Crystal & Space group & Case & Theory & Remark & Binding energy (neutral defects, positive means attraction) [eV] \\
\hline
monoclinic HfO₂ & P2₁/c & barium at the hafnium position next to tin at the hafnium position (Ba_Hf–Sn_Hf) & DFT-HSE06 & the host may rearrange around Ba_Hf–Sn_Hf(0); the host may rearrange around Ba_Hf(0) & 0.62 \\